{"formula": "intermetallic Ag2Cu(001) slab", "sg": "Fmmm", "case": "16.4 Å thick film", "xc": "DFT (PBEsol)", "E_surf [J m-2]": 1.14}
{"formula": "O7 Si2 V1 Zr1", "sg": "C2", "case": "point defect Vac(O) (q = 0) (site 3 of 4), 33-site supercell", "xc": "r2SCAN meta-GGA", "M_tot per cell [Bohr magnetons]": 8.999, "highest spin moment of any atom [Bohr magnetons]": 2.567}
{"formula": "Zr2AuAg", "sg": "I4/mmm", "case": "(100) surface, 6.3 Å film", "xc": "HISS", "workfunction [eV]": 3.81}
{"formula": "intermetallic TaW2Mo", "case": "(010)-oriented film, around 11 Å in thickness, indices relative to the ordered structure's axes, outermost Mo exchanged for Nb", "xc": "HSE06 hybrid DFT", "electronic density of states near the Fermi level (within about 0.2 eV) [states/eV per atom]": 0.492}